Au7Ag2 (P-31m), (0001) surface, 14.2 Å film
functional: LDA
remark: doubtful: it includes the strain energy of another functional's geometry
surface energy per unit area: 1.28 J/m²

PtPd2Al (Fmmm), Pb substituting for Al, 1 in 8
functional: r²SCAN
lattice parameter a: 7.705 Å
unit-cell edge length b: 7.723 Å
lattice parameter c: 8.039 Å
avg. dopant–NN distance (12 neighbors): 2.861 Å
relative change in mean atomic volume: 2.166 %

Sr2Bi2O7 (Imma), Ba substituting for Sr (site 1 of 2), 1 in 8
functional: r²SCAN
calculated maximum gap around the Fermi energy: 0.639 eV
calculated energy gap between occupied and unoccupied states: 0.639 eV

Al2BP2As (I-4m2)
functional: HSEsol
calculated E_gap: 1.41 eV

Zr2Ni2In (Cmmm), (110) surface, 11.3 Å film
functional: LDA
remark: doubtful: it includes the strain energy of another functional's geometry
surface energy per unit area: 2.16 J/m²

wurtzite MgSe (P6_3mc), point defect Co(Mg), 1 out of 24
functional: LDA
remark: doubtful
calculated maximum gap around the Fermi energy: 0.852 eV
measured: undoped MgSe (zinc blende, F-43m): band gap = 4.05 eV (300 K)

Sc2SiS (R-3m), (11-20) surface, 3.7 Å film
functional: r2SCAN+rVV10
ionization potential: 4.42 eV

MgZn5O6 (C2/m)
functional: GGA-PBEsol
lowest zone-centre optic mode frequency (negative when imaginary): 118.6 1/cm

La2YNi (Pnma), neutral point defect La(Y), supercell size: 32 atoms, reference: pure elements
functional: HSE06
remark: doubtful: it includes the strain energy of another functional's geometry
formation enthalpy: 0.10 eV

Ta2CrFe (Fm-3m), neutral point defect v(Ta), periodic cell with 32 atoms
functional: r²SCAN
remark: doubtful
total magnetic moment per cell: 19.63 μ_B

ε-Ni3N, neutral point defect N(i), periodic cell with 24 atoms
functional: r²SCAN
maximum change in position of a host atom: 0.110 Å

UNi4Sn (F-43m)
functional: mBEEF
density of states within about 0.4 eV of the Fermi energy: 1.199 states/eV per atom
spin polarisation near the Fermi level: 49.83 %
maximum spin magnetic moment on a single atom: 1.399 μ_B